{"compound": "cubic BiZnCu", "space_group": "F-43m, cubic", "system": "(110) surface plane, 10.9 Å film", "method": "LDA", "remark": "doubtful: it includes the strain energy of another functional's geometry", "surface formation energy [J/m2]": 0.73}
{"compound": "monoclinic Nb2TaCaO8", "space_group": "Cm, monoclinic", "method": "GGA-PBEsol", "cell volume per atom [A^3/atom]": 14.2}
{"compound": "monoclinic TaInBaO5", "space_group": "C2/c, monoclinic", "system": "(010) surface plane, 9.7 Å film", "method": "HSE12s", "ionisation energy [eV]": 6.27}
{"compound": "tetragonal PtU2C2", "space_group": "I4/mmm, tetragonal", "system": "(110) surface plane, 4.9 Å film", "method": "GGA-PBEsol", "magnetization M [μB per atom]": 0.73}